With r2SCAN meta-GGA, we obtain for YbCd$_4$O$_{10}$B$_3$ in Cm, no. 8 a mean Bader basin volume (Yb) of 12.5 Å³, a mean Bader basin volume (Cd) of 14.2 Å³, a mean Bader basin volume (B) of 1.5 Å³ and a mean Bader basin volume (O) of 13.8 Å³.
Calculations on Na2BaThF8 in C2 with r2SCAN meta-GGA yield a mean electron effective mass of 0.75 electron masses.